First-principles data

At the BEEF-vdW level, the tetragonal Nb<sub>8</sub>Ni(100) surface (space group I4/mmm) (film thickness 14.3 Å) (remark: doubtful: it includes the strain energy of another functional's geometry) shows a specific surface energy of 2.65 J/m2.